Calculated properties

amorphous InGaZnO4 (cooled at 270 K/ps), O atom (bonded to 1 In and 2 Ga; 2.94 Å from the defect) at an O vacancy holding one H (charge -1; as H on metal; the missing O was bonded to 2 In, 1 Ga and 1 Zn; nearest metals Zn at 1.8 Å, In at 1.8 Å, Ga at 1.9 Å, In at 2.7 Å and Ga at 3.3 Å) / r2SCAN (remark: such values missed their lab check; a learned potential made the glass; it may ionize in a larger cell; metals trap two of the electrons, and in HSE06 such forms are almost never as stable as charge +1; includes a lasting rearrangement of the glass) / NQCC C_Q for ¹⁷O 5.98 MHz / η (EFG) 0.50